At the r²SCAN level, a Ge-for-Ti substitution in C15 TiCo2 (1 in every 8 substituted) (remark: doubtful: the cells may be in different spin or electronic states, so their differences needn't come from the stated change) shows a ⟨dNN⟩ (dopant site, 16-fold coordination) of 2.792 Å.
According to r²SCAN, a Ba-for-Sr substitution in orthorhombic Sr2Ag4GaSn3 (space group #21) (1 in every 6 substituted) has a ⟨dNN⟩ (dopant site, 16-fold coordination) of 3.651 Å.